{"compound": "hydroxyl-covered (0001) face of alpha-Al₂O₃ with 15.3 bridged OH groups/nm²", "system": "band of the O-H stretch of hydrogen-bonded OH bonded to two Al and Ti (the higher in wavenumber of 2 such; one mode per cell) at the reacting site after the step O-SiMe3* + TiCl4 → O-TiCl3* + SiMe3Cl (earlier: SiMe3(NMe2) binds at O-H and loses NMe2 as HNMe2), 1.4 nm² cell", "method": "rev-vdW-DF2", "remark": "not checked against measurements; the product may have lower forms", "infrared intensity (per cell, field normal to the surface) [km/mol]": 3.0}
{"compound": "α-cristobalite SiO2(101) with 4.9 single silanols per nm²", "system": "band of the bend of OH bonded to Si (mixed with the Si-O stretch of OH bonded to Si; one mode per cell) at the reacting site after the step O-HfCl3* + H2Se → O-HfCl2(SeH)* + HCl (earlier: HfCl4 binds at O-H and loses Cl as HCl), 1.6 nm² cell", "method": "rev-vdW-DF2", "remark": "not checked against measurements; the product may have lower forms", "infrared intensity (per cell, field normal to the surface) [km/mol]": 68}